Simulation summary

Cd3Hg2SeTe4 [R3m]
functional: r²SCAN
remark: doubtful: the gap is so narrow that the bands may be inverted
CBM effective mass: 0.03 m0

C14H14N4O4 [P-1], +1.5% biaxial strain in the (100) plane
functional: GAM
remark: doubtful
CBM effective mass: 5.23 m0

barium titanate [I4/m]
functional: GGA-PBEsol
remark: doubtful
CBM effective mass: 1.68 m0
measured: BaTiO3 (P4mm): electron mass = 6.5 m_e (n-type)

C₄H₃F₂N [Pbca]
functional: LDA
CBM effective mass: 0.58 m0

δ-gallium selenide [P6₃mc], [11̄00]–[112̄0] shear strain: +3%
functional: r2SCAN+D3(BJ)
CBM effective mass: 0.36 m0
measured: unstrained GaSe (phase not stated): electron mass = 0.3 m_e (along c, direct-gap conduction band minimum)

C10H8Cl2F2N2Pt [P-1], at 1.5 GPa
functional: HISS
CBM effective mass: 2.20 m0

C7F5N [Pc]
functional: r2SCAN+rVV10
remark: doubtful
CBM effective mass: 4.70 m0

β-germanium nitride [P6₃/m]
functional: HSE06
CBM effective mass: 0.27 m0

MgCd₅S₅Se [P3m1]
functional: mTASK
CBM effective mass: 0.24 m0

bismuth niobate [I4₁/a], lattice parameters set to BiVO₄ values
functional: r²SCAN
CBM effective mass: 1.01 m0

CsVCl₆ [F4̄3m]
functional: r²SCAN
remark: doubtful
CBM effective mass: 2.81 m0

MgTiO3 [P4mm]
functional: r2SCAN+D3(BJ)
remark: doubtful
CBM effective mass: 1.02 m0

MgHg2ZnTe4 [Pmm2]
functional: HSE06
CBM effective mass: 0.08 m0

BeAg₂GeO₄ [I4̄]
functional: GGA-PBEsol
CBM effective mass: 0.28 m0

LaAlF₆ [Fm3̄m], under uniaxial strain of +1% in the [110] direction
functional: HSE06
CBM effective mass: 0.63 m0

GaBiTa₂O₈ [Cm]
functional: GGA-PBEsol
remark: doubtful
CBM effective mass: 2.68 m0

InGaPAs [Pmm2]
functional: GGA-PBEsol
remark: doubtful: the gap is so narrow that the bands may be inverted
CBM effective mass: 0.03 m0

Bi₃InSe₆ [R3̄m], R3̄m ordering, 17% unlike pairs
functional: r2SCAN+D3(BJ)
CBM effective mass: 0.21 m0

PbI2, sheet, -0.5% biaxial strain in its plane
functional: GGA-PBEsol
CBM effective mass: 0.25 m0

indium monoselenide [C2/m], (100) plane strained biaxially by -1.5%, remaining dimensions unchanged
functional: TASK
CBM effective mass: 0.27 m0
measured: unstrained InSe (phase not stated): electron mass = 0.143 m_e

tin selenide [P2₁/m], under uniaxial strain of -3% in the [100] direction, other dimensions fixed
functional: HSE06
CBM effective mass: 0.21 m0

Sr₂BiAsO₂Te₃ [Cm]
functional: GGA-PBEsol
CBM effective mass: 0.32 m0

Ca₂TeF₂ [P3̄m1], -1% (112̄0) biaxial strain
functional: r²SCAN
CBM effective mass: 0.56 m0

strontium metaniobate [Pmma]
functional: r²SCAN
CBM effective mass: 1.10 m0

NaPb₄Ta₃O₁₂ [Im3̄m]
functional: GGA-PBEsol
CBM effective mass: 0.26 m0

phosphorus pentachloride [P4/nmm]
functional: v2-sregTM
CBM effective mass: 0.59 m0

carbon diselenide [P4₂/mnm]
functional: GLLB-SC
CBM effective mass: 1.13 m0

Zn4SSe2Te [Pmm2], at 2 GPa
functional: mBJ
CBM effective mass: 0.20 m0

C11H12FAtN4O3 [P1]
functional: optB86b-vdW
CBM effective mass: 2.01 m0

defect chalcopyrite mercury gallium selenide, under uniaxial strain of +3% in the [001] direction, other dimensions fixed
functional: r²SCAN
CBM effective mass: 0.14 m0

Li₂SnGeS₄ [Cm]
functional: GGA-PBEsol
CBM effective mass: 0.40 m0

Pb₃ZnTe₄ [P4̄3m]
functional: LMBJ
CBM effective mass: 0.30 m0